According to DFT-PBEsol, RbLiMgS2 (space group I-4m2, No. 119) has a hole mass (harmonic mean over directions) of 1.268 m_e, a shear modulus (Hill average) of 15.57 GPa, a Young's modulus (Hill average) of 39.26 GPa, an elastic constant C11 of 68.06 GPa and an elastic constant C12 of 9.38 GPa.